Computed values

Within LDA (VWN), B2 AuZn is found to have a calculated bandgap energy of 0.00 eV. In experiments on it, the band gap is 0 eV (CsCl type, a metal, no gap).